First-principles data

1. monoclinic ordered In$_{0.4}$Ga$_{0.6}$As [C2, monoclinic]: PBE B$_{0}$ 55 GPa
2. orthorhombic ScOH [Fddd, orthorhombic]: MACE-MPA-0 (machine-learned potential) B$_{0}$ 120 GPa
3. ScBiTi2O6 [#146]: SevenNet-l3i5 (machine-learned potential) B$_{0}$ 143 GPa
4. monoclinic PtMgSe$_{2}$ [C2/m, monoclinic]: PET-MAD-S 1.6 (machine-learned potential) B$_{0}$ 69 GPa